Simulation summary

G0W0@ωB97X-D3(BJ)//ωB97X-D3(BJ) predicts that gaseous IrCl4 (name: iridium tetrachloride) (remark: not checked against measurements) has a binding energy of occupied level 19 (counted from the highest, with levels of like energy grouped) of 16.2 eV, a binding energy of occupied level 20 (counted from the highest, with levels of like energy grouped) of 25.2 eV, a binding energy of occupied level 21 (counted from the highest, with levels of like energy grouped) of 25.6 eV and a binding energy of occupied level 22 (counted from the highest, with levels of like energy grouped) of 26.1 eV.
PBEsol gives the band of the bend of OH bonded to Hf and Si (one mode per cell) at the reacting site after the step Hf-O-H* + TiCl4 → Hf-O-TiCl3* + HCl (earlier: HfCl4 binds at O-H and loses Cl as HCl, then H2O replaces the grafted group's Cl with OH, releasing HCl (three times)) on α-cristobalite SiO2(101) with 4.9 single silanols per nm² (1.6 nm² cell) (remark: not checked against measurements; the product may have lower forms) an infrared intensity (per cell, field normal to the surface) of 170 km/mol.
rev-vdW-DF2 gives an ordered monolayer of the phosphonic acid C10H6F17O3P (R-PO(OH)2 → RPO3H* + ½ H2, R = 1H,1H,2H,2H-perfluorodecyl) on uncoated NiAl(110) substrate (Γ = 2.89 molecules nm⁻², 1/cell) (remark: not checked against measurements) a reaction energy per molecule (from the uncoated surface and the gas, negative if favourable) of -2.90 eV, a reaction energy per area (from the uncoated surface and the gas, negative if favourable) of -8.4 eV/nm² and a work function of the uncoated surface of 4.92 eV.
harmonic transition-state theory on r²SCAN+rVV10//rev-vdW-DF2 gives the reaction AlH3(N(CH3)3)* → AlH3* + N(CH3)3* on Al-terminated RuAl(100) precovered with 13.0 F per nm² (simulation cell of 1.07 nm² in the surface plane) (remark: the same calculation in rev-vdW-DF2 missed its lab check on clean surfaces' barriers; the surface itself rearranges; the layer rearranges into a higher form than its reference, and a lower one may exist; only an estimate, as no saddle converged; may be too fast, as any rise to the separated fragments isn't counted) a log10 of the reaction probability per collision from the gas (300 °C, if the layer doesn't block it) of 0.0.
LAK ΔSCF on r²SCAN geometries predicts that a W atom (bonded to 2 O at 2.10 to 2.17 Å and 7 W at 2.64 to 3.19 Å; bonded to the added O; in the electrode's outer plane) at interstitial O (1.4 Å outside the electrode's outer plane) in a stack of amorphous Al2O3 capacitor with W(110) electrodes and 6.2 excess O atoms per nm² (remark: atoms' shifts narrowly missed their lab check; one small model of the interface; the stack has a lower, rebuilt form) has a core-level W 4f7/2 binding energy (from the Fermi level, calibrated to one measured line) of 31.33 eV and a core-level W 4f binding-energy shift (relative to the mean line inside the electrode without the defect) of 0.14 eV.
HSE06-D3(BJ)//r²SCAN+rVV10 with a CCSD(T) cluster correction gives the reaction SiH3(g) + H* → SiH4(g) (abstraction by a radical) at a surface C atom on H-terminated diamond(110) (1.07 nm² slab cell) (remark: r2SCAN+rVV10 missed its lab check on barriers) an activation barrier (from the adsorbed state) of 0.77 eV, a transition-state energy (relative to the separated reactants) of 0.51 eV, a reverse barrier (from the adsorbed products) of 0.49 eV and an overall barrier (largest rise from any state to a later one, desorption included) of 0.77 eV.
PBEsol on HSE06 geometries predicts that a magnesium–nitrogen defect pair (Mg_Si–N_C) in 4H-carborundum (P6_3mc, hexagonal) (4H polytype, charge 0, spin 1/2, on the hexagonal site of C and the quasi-cubic site of Si, about C1 symmetry, nucleus: N with 3 Si at 1.82 to 1.83 Å and 1 Mg at 2.07 Å, part of the defect, 3.48 Å from the atom with the most spin) has an isotropic ¹⁴N hyperfine coupling a of 0.14 MHz, an axial ¹⁴N hyperfine coupling b (A∥ = a + 2b) of 0.52 MHz, a quadrupole coupling eQVzz/h of ¹⁴N of -2.10 MHz and a net spin on the atom (in its Voronoi cell) of 0.007 electrons.
PBE0-D3(BJ)//ωB97X-D3(BJ) predicts that gaseous SeH(NiPr2) (name: (diisopropylamido)hydridoselenium) (remark: not checked against measurements; the ion is at best metastable) has an adiabatic ionization energy of 7.09 eV.
r²SCAN-D4/SMD//B3LYP-D4 gives the attack of HF(aq) that breaks the Si–N bond of SiF3-N(SiH3)2 (a cluster representing silicon nitride) (4 extra explicit H2O, [etchant] = 1 M, associative pathway) (remark: this method missed its lab check; rough, as its top isn't a saddle; ωB97M-V's Si-N barriers are far below those from measured etch rates) a Gibbs energy barrier at 25 °C (largest rise from the reactants or any minimum reached first) of 32.4 kJ/mol and a log10 of the Eyring rate per bond in s⁻¹ (25 °C, 1 mol/L of etchant) of 7.1.
LDA on r²SCAN+rVV10 geometries gives a shorted capacitor of wurtzite ZnO (0001) between Ni(111) electrodes (8 cation planes thick, fcc Ni strained to fit the film, abrupt single-domain model) (remark: not checked against measurements; a band edge is near the Fermi level in r2SCAN+rVV10, so carriers may spill into the film) an out-of-plane electric field in the film (negative if it opposes the polarization) of 3.6 MV/cm.
transition-state theory on PBEsol with r²SCAN+rVV10's prefactor gives a single Al adatom on Ag(100) (remark: the same calculation in r2SCAN+rVV10 missed its lab check on barriers) a rate per path of hopping in the easiest direction (25 °C) of 180 s⁻¹, a rate per path of hopping in the easiest direction (100 °C) of 24000 s⁻¹, a rate per path of hopping in the easiest direction (250 °C) of 6.2e+06 s⁻¹ and a rate per path of hopping in the easiest direction (400 °C) of 1.3e+08 s⁻¹.
optB88-vdW//rev-vdW-DF2 predicts that O3 adsorbed on the (10-15) surface of ruthenium precovered with 2.2 tmm per nm² (1.35 nm² cell, tmm: trimethylenemethane) (remark: the same calculation in rev-vdW-DF2 missed its lab check on clean surfaces; an adsorbed state may be short-lived; it may split as it lands; the layer has a lower arrangement that the search missed; the search may have missed a lower arrangement of the layer) has an adsorption energy (negative if bound) of -4.39 eV.
LAK + Landauer transport gives Ta at the Σ5 (310)[001] symmetric tilt grain boundary in fcc Ir (substituting for Ir, 1.07 solute atoms per nm²) (remark: the same calculation in r2SCAN missed its lab check on pure metals' clean boundaries; may not be converged) a specific resistance added to the clean boundary's of 0.055 fΩ m², a specific resistance of 0.875 fΩ m², a mean electron reflection probability of 63.8 % and a Landauer conductance per area of 0.7292 ×10¹⁵ S/m².
HSE06-D3(BJ)//r²SCAN+rVV10 gives the etch reaction MgO(s) + 2 HCl(g) + NMe3(g) → MgCl2(NMe3)(g) + H2O(g) of bulk solid phase of MgO (Fm-3m) (remark: only r2SCAN+rVV10 has a lab check's verdict) an overall reaction energy per atom removed of 0.26 eV.
ωB97M-V//ωB97X-D3(BJ) gives the gas-phase dissociative ionization e⁻ + Y(NEtMe)2(OH) → Y(NEtMe)2 + OH⁺ + 2 e⁻ (remark: not checked against measurements) a thermochemical threshold energy at 0 K of 18.47 eV.
PBEsol on HSE06 geometries predicts that a carbon–carbon defect pair (C_O–C_O) in corundum (aluminum(III) oxide) (charge -1, spin 1/2, about C1 symmetry, nucleus: C with 1 C at 1.59 Å and 4 Al at 1.92 to 2.13 Å, part of the defect, 1.59 Å from the atom with the most spin) has an isotropic ¹³C hyperfine coupling a of 0.56 MHz, an axial ¹³C hyperfine coupling b (A∥ = a + 2b) of 20.2 MHz and a net spin on the atom (in its Voronoi cell) of 0.194 electrons.